Calculated properties

When LaTcSiH in P4/nmm is calculated with DFT-r2SCAN, the density ρ is 6.38 g/cm3, the crystal binding energy relative to isolated atoms is 4.97 eV atom⁻¹ and the total density of states (TDOS) at E$_F$ is 0.393 per eV per atom. When ordered CsBaAs$_{0.5}$P$_{0.5}$ in P4mm is calculated with r²SCAN+rVV10, the V/N is 43.0 Å³/atom.